First-principles data

We ran r²SCAN+rVV10 with HSE06 band edges on Ag (111)/1L-α-In2Se3 (tetrahedral In down) (remark: this method failed a lab check: a barrier's change between two contacts, against spectra) and found that its electron barrier is 0.168 eV and its hole barrier is 1.37 eV.
We ran r²SCAN+rVV10 on a film of α-Al (111) on hexagonal Cr2AlC (0001) and found that its work of separation is 5.05 J/m², its shortest distance across is 2.62 Å and its contact potential is -0.62 eV.